Calculated properties

When NaLuO2 (space group #166) (gap: own, wavelength: 589, thickness: 500) is calculated with r²SCAN, the theoretical offset of the absorption edge above Eg is 0.03 eV, the theoretical Kane parameter Ep for the transition across the lowest direct bandgap is 4.18 eV, the 589 nm refractive index is 1.87 and the birefringence at 589 nm is 0.098.